Calculated properties

amorphous In-Ga-Zn-O (In:Ga:Zn = 1:2:1), Ga atom (bonded to 5 O at 1.85 to 2.14 Å), pristine, quenched model 7 by r²SCAN (remark: such values missed their lab check; a learned potential made the glass) → quadrupole coupling C_Q of ⁷¹Ga -22.8 MHz, field-gradient asymmetry η 0.82